Formula; Symmetry; Method; Result
Mg3GeS4; R3m; hybrid DFT (HSE06); volume 18.2 Å³ per atom
IrCaGe3; I4mm; DFT (r2SCAN); "highest vibration at Γ, without the longitudinal shift 251 cm⁻¹; lowest optical vibration 96 cm⁻¹; frequency of Ca in step with its own copies 141 cm⁻¹"
GdHS2; P2_1/m; DFT (r2SCAN); "density 4.68 g/cm³; energy above competing phases -2 meV/atom; cohesive energy 4.60 eV/atom"
SnIr4B2; I4/mcm; DFT (r2SCAN); formation energy -0.05 eV per atom